CoLa2Sb3 [P2_1/m] / r²SCAN+rVV10 (remark: the magnetic order is undecided) / largest site-resolved magnetic moment: 2.02 μB / Js: 0.13 T / absolute spin polarisation at the Fermi level: 20 % / energy of the lowest non-ferromagnetic order relative to the ferromagnetic state: 0.0 meV per magnetic atom